Mg3MnN3 in No. 63 was studied in r2SCAN, where its average Bader charge of Mg equals 1.70 e, its average Bader charge of Mn equals 0.72 e and its average Bader charge of N equals -1.94 e.

TiV2Se4 in No. 12 was studied in r2SCAN, where its average Bader charge of Ti equals 1.63 e, its average Bader charge of V equals 1.27 e and its average Bader charge of Se equals -1.04 e.

Sc2CSb in No. 194 was studied in r2SCAN, where its average Bader charge of Sc equals 1.65 e, its average Bader charge of C equals -2.25 e and its average Bader charge of Sb equals -1.04 e.

LaFe4Ga8 in No. 139 was studied in r2SCAN, where its average Bader charge of La equals 1.39 e, its average Bader charge of Fe equals -0.06 e and its average Bader charge of Ga equals -0.14 e.

Within r²SCAN+U+rVV10, CsWBr6 (cesium hexabromotungstate(V)) in No. 160 is found to have an average Bader charge of Cs of 0.86 e, an average Bader charge of W of 2.03 e and an average Bader charge of Br of -0.48 e.

La2CdCoO6 in No. 148 was studied in r²SCAN+U, where its average Bader charge of La equals 2.15 e, its average Bader charge of Cd equals 1.30 e, its average Bader charge of Co equals 1.68 e and its average Bader charge of O equals -1.21 e.

(C3H5ON2)(NO3) in Cc was studied in r²SCAN+rVV10, where its average Bader charge of C equals 0.64 e, its average Bader charge of H equals 0.36 e, its average Bader charge of O equals -0.61 e and its average Bader charge of N equals -0.42 e.

YMgAuGa in No. 216 was studied in r2SCAN, where its average Bader charge of Y equals 1.62 e, its average Bader charge of Mg equals 1.56 e, its average Bader charge of Au equals -1.94 e and its average Bader charge of Ga equals -1.24 e.

Within r²SCAN+rVV10, La4RhPSe2 in No. 10 is found to have an average Bader charge of La of 1.58 e, an average Bader charge of Rh of -1.74 e, an average Bader charge of P of -1.81 e and an average Bader charge of Se of -1.39 e.

Within r²SCAN+rVV10, IrBi4 in No. 166 is found to have an average Bader charge of Ir of -0.99 e and an average Bader charge of Bi of 0.25 e.

Within r²SCAN+rVV10, ZnSnAs2 (zinc tin diarsenide) in No. 115 is found to have an average Bader charge of Zn of 0.57 e, an average Bader charge of Sn of 0.83 e and an average Bader charge of As of -0.70 e.

Within r2SCAN, SrMg4Ga4 in No. 137 is found to have an average Bader charge of Sr of 1.40 e, an average Bader charge of Mg of 1.47 e and an average Bader charge of Ga of -1.82 e.

MgMnCu4 in F-43m was studied in r2SCAN, where its average Bader charge of Mg equals 1.59 e, its average Bader charge of Mn equals 0.50 e and its average Bader charge of Cu equals -0.52 e.

Mg5PdAl in No. 123 was studied in r2SCAN, where its average Bader charge of Mg equals 1.42 e, its average Bader charge of Pd equals -3.95 e and its average Bader charge of Al equals -3.14 e.

YFeRh4Ga2 in No. 123 was studied in r2SCAN, where its average Bader charge of Y equals 1.61 e, its average Bader charge of Fe equals 0.74 e, its average Bader charge of Rh equals -0.76 e and its average Bader charge of Ga equals 0.35 e.

Sr4AmTi5O15 in C2/m was studied in r²SCAN+U, where its average Bader charge of Sr equals 1.63 e, its average Bader charge of Am equals 1.82 e, its average Bader charge of Ti equals 2.36 e and its average Bader charge of O equals -1.34 e.

Within r2SCAN, Ca2Cu5Zn5 in No. 47 is found to have an average Bader charge of Ca of 1.39 e, an average Bader charge of Cu of -0.37 e and an average Bader charge of Zn of -0.18 e.

Within r2SCAN, BaPt2Au in No. 166 is found to have an average Bader charge of Ba of 1.39 e, an average Bader charge of Pt of -0.53 e and an average Bader charge of Au of -0.33 e.

Within r2SCAN, Sr3Rh8B6 in No. 69 is found to have an average Bader charge of Sr of 1.36 e, an average Bader charge of Rh of -0.43 e and an average Bader charge of B of -0.11 e.

CsAg2ClF2 in No. 11 was studied in r²SCAN+rVV10, where its average Bader charge of Cs equals 0.90 e, its average Bader charge of Ag equals 0.58 e, its average Bader charge of Cl equals -0.52 e and its average Bader charge of F equals -0.77 e.

Within r2SCAN, Ti7Co3 in No. 186 is found to have an average Bader charge of Ti of 0.94 e and an average Bader charge of Co of -2.20 e.

Within r²SCAN+rVV10, AgPbPuSe3 in No. 11 is found to have an average Bader charge of Ag of 0.18 e, an average Bader charge of Pb of 1.03 e, an average Bader charge of Pu of 1.70 e and an average Bader charge of Se of -0.97 e.

Sr2RhPtGa4 in No. 38 was studied in r2SCAN, where its average Bader charge of Sr equals 1.37 e, its average Bader charge of Rh equals -1.21 e, its average Bader charge of Pt equals -1.53 e and its average Bader charge of Ga equals 0.00 e.

Ba3U4O12 in No. 12 was studied in r²SCAN+U, where its average Bader charge of Ba equals 1.59 e, its average Bader charge of U equals 2.69 e and its average Bader charge of O equals -1.30 e.